Computed values

As measured, CaWO4 (I41/a) has a formation enthalpy of -392.5 kcal/mol (298 K). Calculations on scheelite CaWO4 with DFT-r2SCAN yield a formation energy of -2.88 eV/atom. Calculations on H2 Mg1 Na1 in P4/mmm with DFT-r2SCAN yield a formation energy of -0.06 eV/atom. With DFT-r2SCAN, we obtain for La1 Pt4 Sn12 in Im-3 a formation energy of -0.45 eV/atom. With DFT-PBE, we obtain for orthorhombic MgGeN2 a formation energy of -0.55 eV/atom. Calculations on Cu1 K1 Mn3 P3 in Pmm2 with DFT-r2SCAN yield a formation energy of -0.53 eV/atom. Calculations on Fe1 Ge2 in Fm-3m with DFT-r2SCAN yield a formation energy of 0.21 eV/atom. With DFT-r2SCAN, we obtain for F4 Np1 in C2 a formation energy of -3.90 eV/atom. With r²SCAN+rVV10, we obtain for Cr1 Gd1 H12 N6 in R-3 a formation energy of -0.54 eV/atom.